Simulation summary

| crystal | space group | case | method | remark | result | measured |
|---|---|---|---|---|---|---|
| Hg3PtSn8 | Pm-3m, #221 | - | PBEsol | doubtful | density of states N(E) averaged over approximately EF ± 0.4 eV 0.549 states/eV per atom | - |
| IrSi2 | Cmce, #64 | - | LDA | - | density of states N(E) averaged over approximately EF ± 0.4 eV 0.254 states/eV per atom | - |
| LiCo2Ge | I4/mmm | - | HISS | - | density of states N(E) averaged over approximately EF ± 0.4 eV 0.229 states/eV per atom | - |
| Pb3W2N6 | I4/mmm | on the lattice of Ca3W2N6 | r²SCAN | - | density of states N(E) averaged over approximately EF ± 0.4 eV 0.112 states/eV per atom | - |
| La2W4SiGe3C2 | I4mm | - | revTPSS | - | density of states N(E) averaged over approximately EF ± 0.4 eV 0.450 states/eV per atom | - |
| Lu2Pt2Al | C2/m | - | HISS | - | density of states N(E) averaged over approximately EF ± 0.4 eV 0.457 states/eV per atom | - |
| HfV4Se10 | P-3m1, #164 | - | PBEsol | - | density of states N(E) averaged over approximately EF ± 0.4 eV 0.648 states/eV per atom; near-EF spin polarization 58.07 %; largest atomic spin magnetic moment 1.409 μB | - |
| CoF3 | R-3c | - | TM | - | density of states N(E) averaged over approximately EF ± 0.4 eV 0.949 states/eV per atom; near-EF spin polarization -62.92 %; largest atomic spin magnetic moment 2.917 μB | ordered moment = 4.4 μB (for Co, 4.2 K) |
| WNbS2Se2 | Amm2 | - | GFN1-xTB (tight binding) | doubtful: it relaxed to a cell whose proportions differ from the given one's by over 8% | density of states N(E) averaged over approximately EF ± 0.4 eV 0.614 states/eV per atom; largest normal-mode wavenumber at the simulation cell's Brillouin-zone center 348.3 cm-1 | - |
| paramontroseite vanadium(IV) oxide | - | +1.2% biaxial strain in the (010) plane | PBEsol+U | - | density of states N(E) averaged over approximately EF ± 0.4 eV 0.112 states/eV per atom; near-EF spin polarization 99.97 %; largest atomic spin magnetic moment 1.087 μB | - |
| Mg6NbV2Pb3 | C2/m, #12 | on the lattice of Mg6Ti2NbPb3 | optB86b-vdW | - | density of states N(E) averaged over approximately EF ± 0.4 eV 0.700 states/eV per atom; near-EF spin polarization 28.97 %; largest atomic spin magnetic moment 2.270 μB | - |
| HfZr5In3N3 | Cm, #8 | - | r²SCAN | - | density of states N(E) averaged over approximately EF ± 0.4 eV 0.392 states/eV per atom | - |